Simulation summary

Formula	Symmetry	System	Theory	Remark	Result
HfGe3Si2N8	Pm, No. 6	-	DFT-PBEsol	doubtful: it includes the strain energy of another functional's geometry	formation energy from the elements -0.64 eV per atom
Nb3Si5C4Ge4	Pm, No. 6	-	DFT-PBEsol	-	atomic volume 13.7 Å³ per atom
wurtzite SiGe	P6_3mc, No. 186	-	DFT (LDA)	-	atomic volume 21.1 Å³ per atom
GaAu2Gd2P	P-6m2, No. 187	P = 2 GPa	DFT-PBEsol	-	net magnetization 2.37 μB per atom
AlIn3As4	Pmm2, No. 25	-	r2SCAN+D3(BJ)	-	atomic volume 26.5 Å³ per atom
ReMoS4	P-6m2, No. 187	-	DFT-PBEsol	doubtful: it includes the strain energy of another functional's geometry	formation energy from the elements -0.71 eV per atom
NaCl-type aluminum phosphide	-	-	DFT-PBE	-	N(E) within ~0.2 eV of E_F 0.337 states/eV per atom; Fermi-surface average of v_F 6.491 10⁵ m/s; energy relative to wurtzite 283.0 meV per atom
BaBeS2	P3m1	-	DFT-PBEsol	-	lowest optical phonon frequency at Γ (imaginary shown as negative) 53.75 cm-1
GaLiCs2Cl6	P4/mmm, No. 123	-	DFT-PBEsol	-	unit cell dimension a 4.998 Å; length of lattice vector c 10.39 Å; density 3.553 g cm⁻³; average nearest-neighbor distance 2.604 Å
Al2LuLaO6	I-42m, No. 121	-	DFT (LDA)	-	atomic volume 10.0 Å³ per atom
Sr2GeMnO6	P-3m1, No. 164	-	HSE03	not the ground state	computed E_g 3.70 eV
Cr2Sm3P3	Cmcm, No. 63	-	DFT-PBE	-	formation energy from the elements -0.89 eV per atom
Pb2ZrTiO6 (PZT 50/50)	Imm2, No. 44	-	DFT-r2SCAN	doubtful: the cell's symmetry or starting geometry may have kept it from a lower structure	m_e* 0.90 m0
CsTlCl3 (cesium thallium trichloride)	Fm-3m, No. 225	-1% (001) biaxial strain	DFT-PBE	-	computed minimum direct band gap 1.501 eV
AuSn2Sb2	C222	-	PET-OMat-S (machine-learned potential)	without LO-TO splitting	maximum zone-center phonon frequency (no LO-TO splitting) 114 cm-1
MoWSe4	-	atomically thin sheet, strained +3% along both in-plane axes	HSE06@PBE	-	computed minimum direct band gap 1.835 eV
ZnMgNa2	P6_3/mmc, No. 194	-	DFT-PBEsol	-	N(E) within ~0.2 eV of E_F 0.492 states/eV per atom
Li3CsS2	P-3m1, No. 164	+1% (0001) biaxial strain	PW91	-	harmonic mean of the directional hole effective masses 2.815 m0
PtSe2 (platinum diselenide)	-	atomically thin sheet, strained +2.4% along both in-plane axes	DFT-r2SCAN	-	computed E_g 1.47 eV
Zn3Se2Te	P-3m1, No. 164	-	PBE+D3(BJ)	-	N(E) within ~0.2 eV of E_F 0.245 states/eV per atom; G_Hill 34.78 GPa; E_VRH 89.99 GPa; elastic stiffness c11 115.9 GPa; elastic stiffness c12 52.27 GPa; elastic stiffness c13 49.15 GPa
AlInPCl	R3m, No. 160	-	r2SCAN+D3(BJ)	doubtful	harmonic mean of the directional hole effective masses 0.412 m0
KSbSe2	P2/c, No. 13	-	HSE06@PBE	-	computed E_g 1.80 eV
BaSrTi2O6 (BST50)	Amm2, No. 38	-	rev-vdW-DF2	-	m_e* 0.63 m0
ZrGa2	Fddd	-	PET-OMAD-S (machine-learned potential)	-	formation energy from the elements -0.40 eV per atom